Simulation summary

Crystal; Space group; Case; Method; Remark; Result
Sr4PbAs4; P-43n; -; r2SCAN+rVV10; -; magnetic moment per atom 0.0 Bohr magnetons per atom
Ce2CoCuGe4; Amm2; -; r2SCAN+rVV10; -; "ρ_calc 7.70 g cm⁻³; energy above the convex hull of competing phases -7 meV/atom; crystal binding energy relative to isolated atoms 4.90 eV per atom; density of states at the Fermi energy 0.60 per eV per atom"
wurtzite LiCl; -; -; r2SCAN+rVV10; -; "m*_DOS,e 0.52 m_e; valence-band DOS effective mass 2.64 m_e; smallest splitting between the lowest and next conduction bands near the conduction band minimum 2.17 eV; effective electron mass mn* in the direction of lowest mass 0.52 m_e; electron effective mass in the heaviest direction 0.53 m_e; absolute CBM offset between spin channels 0.00 eV"
GaAl2P3; Cc; -; an optimally tuned hybrid (PBE-based, with a spin-orbit correction); -; calculated difference between the minimum direct gap and the fundamental gap with the optimally tuned hybrid functional 0.37 eV
Hf2TiO6; Pbcn; -; DD-RSH-CAM with spin-orbit coupling; -; calculated energy by which the lowest direct gap exceeds the band gap with the DD-RSH-CAM functional 0.03 eV
Ca4RhZr3V8O32; I-42m; -; DFT (r2SCAN); the magnetic order is undecided; magnetic moment per atom 0.1 Bohr magnetons per atom
Ca3Ga2P4; C2/c; -; r2SCAN+rVV10; -; "shear modulus G 38 GPa; modulus of elasticity in tension 95 GPa"
In3BiTe; P3m1; -; r2SCAN+rVV10; -; formation energy per atom -0.1 eV per atom
Ca2Pd2Bi; Immm; -; r2SCAN+rVV10; -; formation energy per atom -0.8 eV per atom
La4RuSi5O18; P1; -; PBE0; -; V/N 14 A^3/atom
CeCuSn; P63/mmc; -; DFT (r2SCAN); -; formation energy per atom -0.6 eV per atom
Ti5P3; Pnma; interstitial C atom; DFT (r2SCAN); -; "C binding energy (one added atom) -1.16 eV; partial atomic volume of a single added C atom 9.0 Å^3; change in total magnetization of the cell upon insertion of one C atom 0.00 μ_B"
Mg3TeSe2; P-3m1; -; r2SCAN+rVV10; -; B0 62 GPa
Fe3AlSi2(110); P4/mmm; no spin; DFT (PBEsol); -; surface energy γ 2.5 J/m2
L12 CoPt3; -; -; r2SCAN+rVV10; -; B0 255 GPa
LaFe(BO3)2; R-3; neutral vacancy on the O sublattice; r2SCAN+U; -; change in net magnetic moment per vacancy 0.00 μ_B
GePN3; P21; -; r2SCAN+rVV10; -; "ρ_calc 4.09 g cm⁻³; energy above the convex hull of competing phases 19 meV/atom; crystal binding energy relative to isolated atoms 4.73 eV per atom"
CsSmCdTe3; Cmcm; -; r2SCAN+rVV10; -; "shear modulus G 14 GPa; modulus of elasticity in tension 34 GPa"
InNbO4; P2/c; (010) surface, slab: large; RPBE; -; adsorption energy of OH calculated with the RPBE functional 2.15 eV
K5ScO4; Pmmn; neutral vacancy on the O sublattice; DFT (r2SCAN); -; change in net magnetic moment per vacancy 0.00 μ_B
Zr4CoNi; I422; -; DFT (r2SCAN); -; "ρ_calc 7.33 g cm⁻³; energy above the convex hull of competing phases 32 meV/atom; crystal binding energy relative to isolated atoms 5.58 eV per atom; density of states at the Fermi energy 1.02 per eV per atom"
rock-salt ScSe; Fm-3m; -; r2SCAN+rVV10; -; "average surface energy of the equilibrium crystal shape 0.618 J/m2; area fraction of the dominant facet family in the Wulff shape 100 %; particle flatness (Wulff model) 1; elongation of the equilibrium crystal habit 1; degree of sphericity of the equilibrium crystal habit 0.81; formation energy of a 5 nm nanoparticle -1.718 eV per atom"
Sc4SeS2; Cmcm; -; r2SCAN+rVV10; -; formation energy per atom -1.7 eV per atom
Mn2ScO4; Imma; (110) surface; DFT (r2SCAN); -; surface energy γ 0.9 J/m2
ytterbium aluminium garnet (Yb3Al5O12); -; -; hybrid DFT (HSE06); the magnetic order is undecided; "largest local moment 0.98 μ_B; magnetization 0.00 T; ferromagnetic stabilization energy relative to the lowest competing magnetic order 0.0 meV per magnetic atom"
alpha-Ti; P63/mmc; dilute Sb solute; DFT (r2SCAN); -; "ΔH_sol(Sb on Ti site) -1.34 eV; E_sol(Sb_Ti) at the solubility limit 0.44 eV; misfit volume of substitutional antimony on the titanium sublattice 2.5 Å^3"
Th3Ru; Cmcm; -; DFT (r2SCAN); -; B0 69 GPa
Ta8Ir(2-1-13); R-3; -; DFT (r2SCAN); -; WF 4.7 eV
CdAlBiTe; Pmn21; -; DFT (r2SCAN); -; formation energy per atom -0.3 eV per atom
Mg3Pd4In2; P-3m1; -; r2SCAN+rVV10; -; "ρ_calc 8.01 g cm⁻³; energy above the convex hull of competing phases 22 meV/atom; crystal binding energy relative to isolated atoms 3.79 eV per atom; density of states at the Fermi energy 0.35 per eV per atom"
La3Ni2Sn3; Cmcm; -; DFT (PBEsol); -; surface energy γ of the lowest-energy face in its most stable termination 0.73 J/m2
Na2Ni2C12O12·2H2O; P21/c; -; DFT (r2SCAN); -; "elongation of the equilibrium crystal habit 1.38; particle flatness (Wulff model) 1.591; area fraction of the dominant facet family in the Wulff shape 35 %; average surface energy of the equilibrium crystal shape 0.40 J/m2; formation energy of a 5 nm nanoparticle -0.951 eV per atom; degree of sphericity of the equilibrium crystal habit 0.84"